Simulation summary

Au3InSbBi in P21/m by PET-OMat-S (machine-learned potential) => volume 24.0 Å3/atom